Formula, Space group, Case, Method, Bader charge of the Na atom in charge state +1 [e]
Al8SbAs7, F-43m, "interstitial Na, an ordered alloy", DFT-r2SCAN, 0.79